Calculated properties

Zn4Nd2Sb2As3 (No. 166) by r²SCAN -> E_form -0.71 eV atom⁻¹
LiNiOsO4 (Imma) by r²SCAN+U -> max. atomic moment 1.60 Bohr magnetons, μ0M 0.14 T, magnitude of the spin polarization at the Fermi level 18 %, energy advantage of parallel spin alignment over the best alternative arrangement -86.3 meV per magnetic atom
Fe8N7 (No. 111) by r²SCAN -> max. atomic moment 3.10 Bohr magnetons, μ0M 0.00 T, magnitude of the spin polarization at the Fermi level 0.0 %, energy advantage of parallel spin alignment over the best alternative arrangement -205 meV per magnetic atom
NaLi4I5 (P3m1) by r²SCAN+rVV10 -> magnetic moment 0.00 μB per atom